Simulation summary

compound	space group	theory	remark	result
ordered Ge0.5Sn0.5Se	C2/m	PBEsol	doubtful: differences from other cells or methods may come from unequal k-meshes, smearings or other settings	maximum zone-centre phonon frequency ω_max of the modelled cell 155.3 cm^-1
ordered Cs0.5K0.5Br	R-3m	PBEsol	-	maximum zone-centre phonon frequency ω_max of the modelled cell 116.0 cm^-1
Cd2ZnSeSTe	Imm2	PET-OMAD-S+D3(BJ) (machine-learned potential)	-	maximum zone-centre phonon frequency ω_max of the modelled cell 293.9 cm^-1; mixing enthalpy with respect to I-4m2 Cd2ZnS2Te and I-4m2 Cd2ZnSe2Te 2.966 meV atom⁻¹
CsKPt3Se4	Fmm2	HSE06	-	maximum zone-centre phonon frequency ω_max of the modelled cell 240.8 cm^-1; mixing enthalpy with respect to Fmmm K2Pt3Se4 and Fmmm Cs2Pt3Se4 2.581 meV atom⁻¹
InVO4	I41/a	PBEsol	-	maximum zone-centre phonon frequency ω_max of the modelled cell 813.5 cm^-1
InTe	Pnnm	PBEsol	-	maximum zone-centre phonon frequency ω_max of the modelled cell 180.2 cm^-1
Mo2WN6	C222	MACE-MPA-0 (machine-learned potential)	-	maximum zone-centre phonon frequency ω_max of the modelled cell 1028 cm^-1; mixing enthalpy with respect to P6422 WN2 and P6422 MoN2 4.903 meV atom⁻¹
Na2ZrCl6	I4/m	r2SCAN+D3(BJ)-ATM	-	maximum zone-centre phonon frequency ω_max of the modelled cell 339.5 cm^-1
Fe2P-type BaCl2	-	r2SCAN+D3(BJ)-ATM	-	maximum zone-centre phonon frequency ω_max of the modelled cell 224.4 cm^-1
LaTeCl	Pmmn	r2SCAN+D3(BJ)	-	maximum zone-centre phonon frequency ω_max of the modelled cell 207.5 cm^-1
Li2PbGeTeS2Se	Cm	MACE-MPA-0 (machine-learned potential)	-	maximum zone-centre phonon frequency ω_max of the modelled cell 355.1 cm^-1
Li2SnO3	C2/c	r2SCAN	-	maximum zone-centre phonon frequency ω_max of the modelled cell 659.1 cm^-1
Al3GaN3As	Cm	PET-OMat-S (machine-learned potential)	-	maximum zone-centre phonon frequency ω_max of the modelled cell 612.2 cm^-1; mixing enthalpy with respect to Cm Ga4N3As and Cm Al4N3As -28.38 meV atom⁻¹
In3Al2AsN2P2	Cm	r2SCAN	-	maximum zone-centre phonon frequency ω_max of the modelled cell 691.1 cm^-1; mixing enthalpy with respect to Cm In3Al2N3P2 and Cm In3Al2As3P2 70.67 meV atom⁻¹
Sc4N2O3	C2/m	PBEsol	-	maximum zone-centre phonon frequency ω_max of the modelled cell 759.1 cm^-1
K2ThIBr5	Cm	PET-OMat-S+D3(BJ) (machine-learned potential)	-	maximum zone-centre phonon frequency ω_max of the modelled cell 176.3 cm^-1; mixing enthalpy with respect to P-31m K2ThI6 and P-31m K2ThBr6 0.239 meV atom⁻¹